Computed values

crystal & system & method & remark & result \\
\hline
Ge(100)-p(2×2) (clean, buckled dimers) & Ga atom (bonded to 3 C, and to Ge of the surface) of intact adsorbed GaMe3, coverage 0.78 × 10¹⁴ cm⁻² & HSE06 ΔSCF on r2SCAN+rVV10 geometries & not checked against measurements; at best metastable, as a reacted form is lower & Ga 2p3/2 binding energy shift relative to Ga bonded to 3 C in gas-phase trimethylgallium -3.01 eV \\
bare β-Ga2O3(010) & surface Ga atom (bonded to 4 O; 0.5 Å below the adsorbate-free surface's top heavy atom) beside reacted BCl3 (split into BCl2 (on Ga and O) and Cl (on Ga)), coverage 0.73 per nm² & HSE06 ΔSCF on r2SCAN+rVV10 geometries & its lab check passed, but had no case like this; the surface is metastable, as it has a lower form; other products may be lower & Ga 2p3/2 chemical shift referenced to the substrate's own Ga 2p3/2 line 0.92 eV \\
bare GaN (10-10) substrate & surface Ga atom (bonded to 3 N, and to Cl of the adsorbate; level with the adsorbate-free surface's top heavy atom) beside reacted HCl (split into Cl (on Ga) and H (on N)), coverage 1.01 × 10¹⁴ cm⁻² & HSE06 ΔSCF on r2SCAN+rVV10 geometries & its lab check passed, but had no case like this; other products may be lower & Ga 2p3/2 chemical shift referenced to the substrate's own Ga 2p3/2 line 0.62 eV \\
bare β-Si3N4(0001) & Ga atom (bonded to 2 C, and to N of the surface) of intact adsorbed GaEt3, coverage 0.67 per nm² & HSE06 ΔSCF on r2SCAN+rVV10 geometries & not checked against measurements; the surface is metastable, as it has a lower form; partly dissociated, with a bond stretched by over 18%; at best metastable, as a reacted form is lower & gallium 2p3/2 core-level binding-energy shift relative to gas-phase TEG Ga bonded to 3 C 0.57 eV \\
amorphous InGaZnO4 surface with OH at an areal density of 6.9 nm⁻² & surface Ga atom (bonded to 4 O; 1.7 Å below the adsorbate-free surface's top heavy atom) beside the adsorbed product of the step O-In(acac)2* + H2O → O-In(OH)(acac)* + Hacac (earlier: In(acac)3 binds at O-H and loses acac as Hacac), coverage 0.86 × 10¹⁴ cm⁻² & r2SCAN ΔSCF on r2SCAN+rVV10 geometries & its lab check passed, but had no case like this; one small patch, and a learned potential made the glass; the surface is metastable, as it has a lower form; the product may have lower forms & Ga 2p3/2 chemical shift referenced to the substrate's own Ga 2p3/2 line -0.17 eV; initial-state contribution to the Ga 2p3/2 core-level shift relative to the substrate peak -0.44 eV; final-state relaxation term in BE(Ga 2p3/2) − BE(substrate Ga 2p3/2) 0.27 eV \\